Calculated properties

C4GePb5 (P3m1) | LDA (remark: doubtful: it includes the strain energy of another functional's geometry) | E_f: 1.3 eV per atom
TaNbAsSb (Imm2) | PBE | E_f: -0.3 eV per atom
Nb3Se4, sheet | rSCAN (remark: doubtful: it includes the strain energy of another functional's geometry) | E_f: -0.6 eV per atom
InLu3N4 (C2/c) | PW91 (remark: doubtful: it includes the strain energy of another functional's geometry) | E_f: -1.4 eV per atom
CaZn3S3Se (P3m1) | PET-OMat-S (machine-learned potential) | E_f: -1.0 eV per atom
HfN3TiZr (P3m1) | PBE+D3(BJ) | E_f: -1.8 eV per atom
Hg2PdZn (Pmm2) | MACE-MPA-0 (machine-learned potential) | E_f: 0.0 eV per atom
Eu3Ga2Ni6 (Im-3m) | PBE+U | E_f: -0.3 eV per atom
Cl2CoF2Mn (Cmmm) | PBE | E_f: -1.4 eV per atom
Mg7Mn (Fm-3m) | MACE-MPA-0 (machine-learned potential) (remark: not the ground state) | E_f: 0.1 eV per atom
PtSiTi (Pnma) | WC | E_f: -1.1 eV per atom
Hf3C2 (P63/mmc) | r2SCAN | E_f: -0.9 eV per atom
Ba3O12Sn2SrZr2 (I4mm) | PBE (remark: doubtful: it includes the strain energy of another functional's geometry) | E_f: -2.7 eV per atom
AuH4Tl (Cmmm) | PBE (remark: doubtful: it includes the strain energy of another functional's geometry) | E_f: 0.3 eV per atom
GePt3Si2Ti3 (P-6) | PW91 | E_f: -0.9 eV per atom
Au5PdSn2 (Pmm2) | LDA | E_f: -0.1 eV per atom
MoReS3Se (P3m1) | PET-OMat-S (machine-learned potential) (remark: doubtful: it includes the strain energy of another functional's geometry) | E_f: -0.5 eV per atom
O16Si3Sn9 (C222) | PW91 (remark: doubtful: it includes the strain energy of another functional's geometry) | E_f: -1.8 eV per atom
Ge2SiSn (P-4m2) | PBE | E_f: 0.1 eV per atom
CdSn3O4 (P4mm) | LDA (remark: doubtful: it includes the strain energy of another functional's geometry) | E_f: -1.3 eV per atom
ReTe2 (P63/mmc) | MACE-MPA-0 (machine-learned potential) (remark: doubtful: it includes the strain energy of another functional's geometry) | E_f: 0.2 eV per atom
B2 AgLa | PET-OMAD-S (machine-learned potential) | E_f: -0.3 eV per atom
S5SbTa (P2/m) | MACE-MPA-0 (machine-learned potential) | E_f: -0.2 eV per atom
Ba2CrMnO6 (P4/mmm) | PBEsol (remark: not the ground state) | E_f: -2.3 eV per atom
COSiSr (P3m1) | SevenNet-l3i5 (machine-learned potential) | E_f: 0.0 eV per atom
SnSSe, sheet | PET-OMat-S (machine-learned potential) | E_f: -0.4 eV per atom
CdSeTeZn (P3m1) | PBE | E_f: -0.6 eV per atom
TaWAs2Cl2 (P-6m2) | optB88-vdW (remark: doubtful: it includes the strain energy of another functional's geometry) | E_f: -0.1 eV per atom
N4NbTi3 (R-3m) | PBEsol | E_f: -1.8 eV per atom
AlN4Sc2Y (Cccm) | r2SCAN | E_f: -1.8 eV per atom
S6SeSn4Te (P3m1) | PBE+D3(BJ) | E_f: -0.2 eV per atom
AuCuP (P4/nmm) | PBE (remark: doubtful: it includes the strain energy of another functional's geometry) | E_f: 0.3 eV per atom